In<sub>2</sub>Ga<sub>3</sub>PSb<sub>4</sub> (R3m, #160), (10-10)-plane biaxial strain: -3%, cell clamped out of plane by PET-MAD-S 1.6 (machine-learned potential) -> strain energy 21.13 meV per atom, avg. in-plane stress (+ = tension) -4.054 GPa